First-principles data

| crystal | symmetry | system | method | remark | result |
|---|---|---|---|---|---|
| TmAgSi | P-62m, #189 | - | DFT-HSE06 | - | undoped Seebeck coefficient (300 K) -15 μV/K; undoped Seebeck coefficient (600 K) -17 μV/K; undoped Seebeck coefficient (900 K) -12 μV/K |
| Ta4NiP | P4/mcc, #124 | - | DFT-r2SCAN | - | resistivity rise at 300 K 0.37 % per K; resistivity at 77 K 9.2 μΩ cm; resistivity of 8nm wire along best of three axes at 300 K 46 μΩ cm; current weighted mean free path at 300 K 3.0 nm; Drude lifetime at 300 K 8.2 fs; electronic thermal conductivity by Wiedemann Franz at 300 K 13 W/(m K) |
| calcium plumbate (Ca2PbO4) | Pbam, #55 | 300 K | DFT-r2SCAN | - | lattice thermal conductivity (a) 6.0 W/(m K); lattice thermal conductivity (b) 6.1 W/(m K); lattice thermal conductivity (c) 12 W/(m K) |
| GdMoO4 | I41/amd | - | r²SCAN+U | - | energy above hull 116 meV/atom; density 5.95 g/cm³ |
| AuScS2 | R-3m, #166 | 600 K | DFT-r2SCAN | - | median free path (heat carriers) 12 nm; median speed (heat carriers) 2.3 km/s; median lifetime (heat carriers) 6.7 ps |
| LaYPd4Sn2 | P-6m2, #187 | - | DFT-r2SCAN | - | resistivity rise at 300 K 0.34 % per K; resistivity at 77 K 4.8 μΩ cm; resistivity of 8nm wire along best of three axes at 300 K 28 μΩ cm; current weighted mean free path at 300 K 6.3 nm; Drude lifetime at 300 K 9.3 fs; electronic thermal conductivity by Wiedemann Franz at 300 K 32 W/(m K) |
| ZrTeSeS | P21/m, #11 | - | r²SCAN+rVV10 | - | rms displacement along one axis at 0 K (Zr) 0.038 Å; rms displacement along one axis at 0 K (Te) 0.040 Å; rms displacement along one axis at 0 K (Se) 0.044 Å; rms displacement along one axis at 0 K (S) 0.049 Å |
| AgZnAsO4 | I-4, #82 | hole carriers | HSE06 + SOC | - | Seebeck coefficient at 900 K (doping 1e+18 per cm³) 826 μV/K; Seebeck coefficient at 900 K (doping 1e+19 per cm³) 628 μV/K; Seebeck coefficient at 900 K (doping 1e+20 per cm³) 429 μV/K; Seebeck coefficient at 900 K (doping 1e+21 per cm³) 230 μV/K |
| cherepanovite (rhodium monoarsenide) | - | - | DFT-r2SCAN | - | rms displacement at 298 K (Rh, a) 0.073 Å; rms displacement at 298 K (Rh, b) 0.083 Å; rms displacement at 298 K (Rh, c) 0.071 Å; rms displacement at 298 K (As, a) 0.071 Å; rms displacement at 298 K (As, b) 0.069 Å; rms displacement at 298 K (As, c) 0.069 Å |
| CuZnRhF6 | P42nm, #102 | - | DFT-r2SCAN | without LO-TO splitting | highest zone-center phonon frequency 517 cm⁻¹ |
| Zn3Mo2O9 | P21/m, #11 | free carriers (electrons) | r²SCAN + SOC | The electrons are so heavy that they may hop rather than move in bands, which the calculation assumes | highest power factor over relaxation time (300 K) 4.6 ×10¹⁰ W/(m K² s); highest power factor over relaxation time (600 K) 6.8 ×10¹⁰ W/(m K² s); highest power factor over relaxation time (900 K) 7.9 ×10¹⁰ W/(m K² s) |
| AgCd2GaS4 | Pmn21 | holes | HSE06 + SOC | - | Seebeck coefficient at 600 K (doping 1e+18 per cm³) 657 μV/K; Seebeck coefficient at 600 K (doping 1e+19 per cm³) 459 μV/K; Seebeck coefficient at 600 K (doping 1e+20 per cm³) 271 μV/K; Seebeck coefficient at 600 K (doping 1e+21 per cm³) 117 μV/K |